First-principles data

Compound & Space group & Case & Method & Remark & Specific surface energy [J m-2] \\
\hline
Sn6Zn3Mg2(1 1 1) surface & Cmcm, orthorhombic & - & DFT-r2SCAN & perhaps lowered by a distortion & 0.36 \\
Ni16Mn3Cr3Si7(11-20) surface & R3m, rhombohedral & - & DFT-r2SCAN & - & 2.09 \\
Cd5OS4(2 0 -1) surface & P21, monoclinic & - & r²SCAN+rVV10 & - & 0.59 \\
Cu2Sr5O8(3 1 2) surface & I4/mmm, tetragonal & - & DFT-r2SCAN & - & 1.03 \\
ZnGdGe(11-28) surface & P63/mmc, hexagonal & - & DFT-r2SCAN & - & 1.28 \\
Fe3MnZr2(20-23) surface & P63/mmc, hexagonal & - & DFT-r2SCAN & - & 2.35 \\
HfWTc2 & Fm-3m & (331) surface & DFT-r2SCAN & - & 3.16 \\
Cu5BaAs3(1 1 2) surface & Cmcm, orthorhombic & - & DFT-r2SCAN & - & 0.79 \\
Ru5MnTi6(1 0 1) surface & Immm, orthorhombic & no spin & DFT-r2SCAN & - & 3.10 \\
RuSi4P4(1 -1 0) surface & P1, triclinic & - & DFT-r2SCAN & may be polar & 1.47 \\
SnGaO3(2-1-11) surface & P-31m, trigonal & - & DFT-PBEsol & - & 0.77 \\
MoLiRbO4(21-30) surface & P63, hexagonal & - & DFT-r2SCAN & - & 0.37 \\
FeCo5Ga2 & P4/mmm & (111) surface & DFT-r2SCAN & - & 2.34 \\
Ir3Zn2Si & Cmmm & (001) surface & DFT-r2SCAN & - & 2.17 \\
ordered MgSe0.2S0.8(0 0 1) surface & I4/mmm, tetragonal & - & DFT-r2SCAN & - & 0.39 \\
Sb2C4O5F12(1 1 1) surface & C2/c, monoclinic & - & r²SCAN+D4 & - & 0.11 \\